short-circuited Au(111)/wurtzite Ga₀.₆₇Sc₀.₃₃N(0001)/Au(111) capacitor, 8 cation layers thick, ordered alloy with minority cations in zigzag chains, fcc Au strained to match the film, abrupt interfaces, single domain; HSE06 band edges on the r2SCAN+rVV10 line-up (remark: this method missed its lab check); electron barrier height for polarization directed away from the interface 2.67 eV; electron Schottky barrier height with polarization pointing toward the interface 2.12 eV; hole barrier Φ_h at the interface with negative bound polarization charge 1.61 eV; hole injection barrier at the electrode to which the polarization points 2.17 eV